First-principles data

When an O atom (bonded to 1 In, 1 Ga and 2 Zn; 3.02 Å from the defect) at an O vacancy (charge 0; the missing O was bonded to 1 In and 3 Zn; nearest metals In at 1.6 Å, Zn at 1.8 Å, Zn at 2.2 Å, Zn at 2.6 Å and In at 3.2 Å) in amorphous InGaZnO4 is calculated with r²SCAN (remark: not checked against measurements; a learned potential made the glass; with the core hole its sign may differ), the initial-state O 1s binding-energy shift (relative to its element's mean in the defect-free film) is 0.16 eV and the initial-state O 1s binding-energy shift (relative to the same atom without the defect) is 0.15 eV.
We ran r²SCAN on an O atom (bonded to 1 In and 3 Zn; 2.99 Å from the defect) at an O vacancy holding one H (charge -1; as H on metal; the missing O was bonded to 1 In, 1 Ga and 1 Zn; nearest metals Ga at 2.0 Å, In at 2.1 Å, Zn at 2.4 Å, In at 3.2 Å and Zn at 3.5 Å) in amorphous multicomponent oxide with In, Ga and Zn cations in a mole ratio of 1:1:4 (remark: not checked against measurements; a learned potential made the glass; it may ionize in a larger cell; metals trap two of the electrons, and in HSE06 such forms are almost never as stable as charge +1; without the cell's charged background, about 0.2 eV higher per unit of positive charge; with the core hole its sign may differ) and found that its initial-state O 1s binding-energy shift (relative to its element's mean in the defect-free film) is -0.17 eV and its initial-state O 1s binding-energy shift (relative to the same atom without the defect) is -0.02 eV.